First-principles data

compound & space group & theory & result \\
\hline
SrAg5Al2 & Immm & r2SCAN meta-GGA & distance between the nearest silver and aluminum atoms 2.59 Å; distance between the nearest strontium and aluminum atoms 3.39 Å \\
K6TcAs4 & No. 186 & r2SCAN+rVV10 & distance between the nearest technetium and arsenic atoms 2.37 Å; distance between the nearest potassium and arsenic atoms 3.30 Å \\
CsPuSn2Br8 & P-1 & r2SCAN+rVV10 & distance between the nearest tin and bromine atoms 2.68 Å; distance between the nearest plutonium and bromine atoms 2.84 Å; distance between the nearest cesium and bromine atoms 3.49 Å \\
RbH2I3O9 & No. 1 & r2SCAN meta-GGA & distance between the nearest hydrogen and oxygen atoms 1.00 Å; distance between the nearest iodine and oxygen atoms 1.79 Å; distance between the nearest rubidium and oxygen atoms 2.88 Å \\
Li2V6O15 & No. 12 & r2SCAN+U & distance between the nearest vanadium and oxygen atoms 1.60 Å; distance between the nearest lithium and oxygen atoms 1.91 Å \\
Ba2HfIrO6 & No. 166 & r2SCAN meta-GGA & distance between the nearest iridium and oxygen atoms 2.00 Å; distance between the nearest hafnium and oxygen atoms 2.01 Å; distance between the nearest barium and oxygen atoms 2.81 Å \\
La8Ni2Ru & No. 12 & r2SCAN meta-GGA & distance between the nearest lanthanum and nickel atoms 2.65 Å; distance between the nearest lanthanum and ruthenium atoms 2.75 Å \\
CaLa2Pd4Ga3 & No. 115 & r2SCAN meta-GGA & distance between the nearest palladium and gallium atoms 2.53 Å; distance between the nearest calcium and palladium atoms 2.80 Å; distance between the nearest lanthanum and gallium atoms 3.29 Å \\
CePu2O6 & No. 164 & r2SCAN meta-GGA & distance between the nearest plutonium and oxygen atoms 2.33 Å; distance between the nearest cerium and oxygen atoms 2.34 Å \\
CoZn5 & Cmmm & r2SCAN meta-GGA & distance between the nearest cobalt and zinc atoms 2.59 Å; shortest Zn–Zn distance 2.61 Å \\
LaMgPt2Ge2 & No. 164 & r2SCAN meta-GGA & distance between the nearest platinum and germanium atoms 2.52 Å; distance between the nearest magnesium and platinum atoms 2.85 Å; distance between the nearest lanthanum and germanium atoms 3.27 Å \\
BaThV2O8 & No. 164 & r2SCAN meta-GGA & distance between the nearest vanadium and oxygen atoms 1.64 Å; distance between the nearest thorium and oxygen atoms 2.30 Å; distance between the nearest barium and oxygen atoms 2.84 Å \\
La2GeO2S3 & No. 62 & r2SCAN meta-GGA & distance between the nearest germanium and sulfur atoms 2.17 Å; distance between the nearest lanthanum and oxygen atoms 2.40 Å \\
Zr4NbAu3 & No. 123 & r2SCAN meta-GGA & distance between the nearest zirconium and niobium atoms 2.93 Å; distance between the nearest zirconium and gold atoms 2.94 Å \\
ZrCuIn & No. 216 & r2SCAN meta-GGA & distance between the nearest copper and indium atoms 2.69 Å; distance between the nearest zirconium and copper atoms 2.69 Å \\
AgZnInF6 & No. 163 & r2SCAN meta-GGA & distance between the nearest zinc and fluorine atoms 2.04 Å; distance between the nearest indium and fluorine atoms 2.09 Å; distance between the nearest silver and fluorine atoms 2.47 Å \\
EuNiGe & No. 14 & r2SCAN meta-GGA & distance between the nearest nickel and germanium atoms 2.29 Å; distance between the nearest europium and nickel atoms 2.85 Å \\
CaUSi2O7 & No. 5 & r2SCAN+U & distance between the nearest silicon and oxygen atoms 1.63 Å; distance between the nearest uranium and oxygen atoms 2.25 Å; distance between the nearest calcium and oxygen atoms 2.31 Å \\
BiCu2RuO6 & No. 15 & r2SCAN+U & distance between the nearest copper and oxygen atoms 1.89 Å; distance between the nearest ruthenium and oxygen atoms 1.92 Å; distance between the nearest bismuth and oxygen atoms 2.13 Å \\
Sr3Cu4Ga4 & No. 71 & r2SCAN meta-GGA & distance between the nearest copper and gallium atoms 2.46 Å; distance between the nearest strontium and copper atoms 3.26 Å \\
La20Co8C12Te7 & No. 225 & r2SCAN meta-GGA & distance between the nearest cobalt and carbon atoms 1.88 Å; distance between the nearest lanthanum and carbon atoms 2.57 Å; distance between the nearest lanthanum and tellurium atoms 3.38 Å \\
baghdadite (Ca3ZrSi2O9) & - & r2SCAN meta-GGA & distance between the nearest silicon and oxygen atoms 1.60 Å; distance between the nearest zirconium and oxygen atoms 1.99 Å; distance between the nearest calcium and oxygen atoms 2.32 Å \\
NiPdCl6 & No. 163 & r2SCAN+U+rVV10 & distance between the nearest palladium and chlorine atoms 2.33 Å; distance between the nearest nickel and chlorine atoms 2.39 Å \\
CoRhZnGa & No. 216 & r2SCAN meta-GGA & distance between the nearest cobalt and gallium atoms 2.55 Å; distance between the nearest cobalt and zinc atoms 2.55 Å; distance between the nearest rhodium and zinc atoms 2.55 Å \\
KMnTeO6 & No. 149 & r2SCAN meta-GGA & distance between the nearest manganese and oxygen atoms 1.86 Å; distance between the nearest tellurium and oxygen atoms 1.93 Å; distance between the nearest potassium and oxygen atoms 2.75 Å \\
Tl2WOF5 & No. 107 & r2SCAN+U+rVV10 & distance between the nearest tungsten and oxygen atoms 1.73 Å; distance between the nearest tungsten and fluorine atoms 1.97 Å; distance between the nearest thallium and fluorine atoms 2.89 Å \\
CsZnZrTe3 & No. 11 & r2SCAN+rVV10 & distance between the nearest zinc and tellurium atoms 2.61 Å; distance between the nearest zirconium and tellurium atoms 2.88 Å; distance between the nearest cesium and tellurium atoms 3.77 Å \\
Fr4RbBr4 & No. 87 & r2SCAN+rVV10 & distance between the nearest rubidium and bromine atoms 3.45 Å; distance between the nearest francium and bromine atoms 3.67 Å \\
Pr2Be2SiO7 & P-421m & r2SCAN meta-GGA & distance between the nearest beryllium and oxygen atoms 1.57 Å; distance between the nearest silicon and oxygen atoms 1.64 Å; distance between the nearest praseodymium and oxygen atoms 2.37 Å \\
Ti2Ta2Mo3 & No. 12 & r2SCAN meta-GGA & shortest Mo–Mo distance 2.70 Å; distance between the nearest titanium and molybdenum atoms 2.70 Å; distance between the nearest tantalum and molybdenum atoms 2.75 Å \\
CoGa2 & No. 123 & r2SCAN meta-GGA & distance between the nearest cobalt and gallium atoms 2.43 Å \\
Pb4Hf2Sb2O13 & No. 44 & r2SCAN meta-GGA & distance between the nearest antimony and oxygen atoms 1.97 Å; distance between the nearest hafnium and oxygen atoms 2.04 Å; distance between the nearest lead and oxygen atoms 2.30 Å \\